Computed values

1. Al4Ni3 (C2/m): PBEsol volume 14.0 Å³/atom
2. Sn2GeSSe5 (Cm): r2SCAN mean electron mass 0.36 m_e
3. RhCoAl2 (P4/mmm), Ni substituting for Rh, 1 in 8: PBE density of states within about 0.4 eV of the Fermi level 0.425 states/eV per atom, spin polarisation near the Fermi level 10.73 %, largest spin moment on one atom 0.279 μB
4. AlInSc2YN5 (Imm2), (010) slab, film 6.9 angstroms in thickness: PBEsol ionization energy 3.88 eV